With DFT-HSE06, we obtain for an oxygen–zinc divacancy in IGZO in P2/m (cations ordered, energetically most favourable configuration at each charge) (remark: not checked against measurements) a lowest principal value of the elastic dipole (positive if it expands the crystal) (charge +2, Fermi level at the valence band top) of -3.7 eV, a middle principal value of the elastic dipole (positive if it expands the crystal) (charge +2, Fermi level at the valence band top) of 4.3 eV and a highest principal value of the elastic dipole (positive if it expands the crystal) (charge +2, Fermi level at the valence band top) of 11.0 eV. With DFT-HSE06, we obtain for a vacancy of O next to a vacancy of O in cubic Y2O3 in Ia-3 (charge -1, spin 1/2, about C2 symmetry, nucleus: O with 4 Y at 2.22 to 2.34 Å, 2.34 Å from the atom with the most spin, mean of 2 alike) an isotropic ¹⁷O hyperfine coupling a of -6.17 MHz, an axial ¹⁷O hyperfine coupling b (A∥ = a + 2b) of -2.35 MHz, a quadrupole coupling eQVzz/h of ¹⁷O of -1.08 MHz, a field-gradient asymmetry η of 0.44, a net spin on the atom (in its Voronoi cell) of 0.052 electrons and a net s spin on the atom (in its PAW sphere) of 0.001 electrons. With DFT (LDA), we obtain for La-doped wurtzite Al0.83Sc0.17N with La on 2.08% of cation sites (cell and ions relaxed to zero stress, single Al39Sc8LaN48 SQS cell) (remark: not checked against measurements) a lattice constant a of 3.176 Å and a lattice constant c of 4.993 Å. Calculations on layered hexagonal (held flat) AlN with Sc on 50% of the cation sites (clamped to the wurtzite phase's (0001) plane at 0% biaxial strain, one quasi-random Al24Sc24N48 cell) with r2SCAN+rVV10 yield a volume per cation site of 22.11 Å³, a c/a ratio of 1.317 and a mean in-plane stress (positive if tensile) of -14.9 GPa. With rev-vdW-DF2, we obtain for the Si-terminated C54-TiSi2(111) surface with one Si atom at 4.4 Å depth replaced by O (c > b > a cell setting, O does not stay on the site when relaxed) (remark: this method missed its lab check on pure metals; the clean surface is partly reconstructed) a substitution energy (O taken from gaseous H2O minus H2, Si returned to solid Si) of 1.59 eV. Calculations on gaseous MoI2 (name: molybdenum diiodide) with ωB97M-V//ωB97X-D3(BJ) (remark: not checked against measurements) yield a vertical ionization energy of 8.36 eV, an adiabatic ionization energy of 8.31 eV and an adiabatic electron affinity of 2.91 eV. Calculations on a C atom (in a molecule with no bond to the surface; bonded to 2 H and 2 C; 0.4 Å below the adsorbate-free surface's top heavy atom) of intact adsorbed BuSH on amorphous SiO2 with 4.1 OH groups/nm² (θ = 0.69 nm⁻²) with HSE06 ΔSCF on r2SCAN+rVV10 geometries (remark: its lab check passed, but had no case like this; one small patch, and a learned potential made the glass; the surface is metastable, as it has a lower form) yield a core-level C 1s binding energy (from the vacuum level of the adsorbate-free surface, calibrated to one measured line) of 290.37 eV. With r2SCAN ΔSCF on r2SCAN+rVV10 geometries, we obtain for a surface Al atom (bonded to 3 N, and to C of the adsorbate; 0.1 Å above the adsorbate-free surface's top heavy atom) beside intact adsorbed AlMe3 on clean AlN(10-10) (θ = 1.08 nm⁻²) (remark: its lab check passed, but had no case like this; its calibration, in a metal, may not carry over; at best metastable, as a reacted form is lower) a core-level Al 2p3/2 binding energy (from the vacuum level of the adsorbate-free surface, calibrated to one measured line) of 78.09 eV. Calculations on the reaction MoCl5 → MoCl4* + Cl* at a full inhibitor layer of trimethoxy(propyl)silane (bound by Si(nPr)(OMe)3 → SiC6H15O3* + ½ H2; 1.9 per nm²), less one molecule per cell, on bare Ru(0001) (1.57 nm² cell) with optB88-vdW//r2SCAN+rVV10 (remark: not checked against measurements; other bonds change too) yield a reaction energy (from the separated reactants to the adsorbed products) of -5.89 eV. With PBE0-D3(BJ)/SMD//B3LYP-D4, we obtain for the aqueous cleavage of the Si-C bond of Si(OH)F2-CH2SiH3 (a cluster model of SiC or SiCO) by HF (3 further explicit waters, etchant at 1 mol/L, an alternative to the lowest path found, associative path) (remark: this method missed its lab check) a Gibbs energy barrier at 25 °C (largest rise from the reactants or any minimum reached first) of 145.0 kJ/mol. With harmonic transition-state theory on rev-vdW-DF2, we obtain for the reaction NO* → N* + O* on Mo/Si-terminated tetragonal MoSi2(110) (remark: this method missed its lab check on barriers) a log10 of the forward rate constant in s⁻¹ (200 °C) of 12.9, a log10 of the forward rate constant in s⁻¹ (300 °C) of 12.9, a log10 of the forward rate constant in s⁻¹ (400 °C) of 13.0 and a log10 of the backward rate constant in s⁻¹ (300 °C, per site at unit coverages) of -10.0. Calculations on Gd-doped wurtzite GaN with Gd on 33.3% of cation sites ((0001) monodomain film, in-plane biaxial strain +2%, a single quasi-random Ga32Gd16N48 configuration) with DFT (LDA) (remark: the same calculation in r2SCAN+rVV10 missed its lab check) yield a piezoelectric constant d33,f of a clamped film (along its normal) of 9.77 pm/V.